* ZrWCoSi2 (space group #119), (110)-plane biaxial strain: +3%: PBEsol net magnetization 0.3 Bohr magnetons per atom
* Sc6Co3RuNi2 (space group #107): r2SCAN net magnetization 0.1 Bohr magnetons per atom
* MnHfH6 (space group #166): HISS net magnetization 0.1 Bohr magnetons per atom
* MnSe2 (space group P63/mmc), on the lattice of VSe2: r2SCAN+rVV10 net magnetization 1.0 Bohr magnetons per atom [expt.: MnSe2 (P-3m1): saturation moment per atom = 1.3 μB (monolayer, film, approximate, MBE-grown on GaSe-seeded GaAs)]
* Mn2PtNi9 (space group #164): HSE06 net magnetization 1.4 Bohr magnetons per atom
* EuZnSi (space group P63/mmc): MS-PBEl net magnetization 2.3 Bohr magnetons per atom
* Sr2MnO2Cl2 (space group #139), under uniaxial strain of -0.8% in the [001] direction: PBEsol+SOC net magnetization 0.7 Bohr magnetons per atom
* CdI2-type vanadium diiodide: r2SCAN+D3(BJ) net magnetization 1.0 Bohr magnetons per atom